AgBiNF (space group P3m1)
functional: rev-vdW-DF2
electron band mass: 0.71 m₀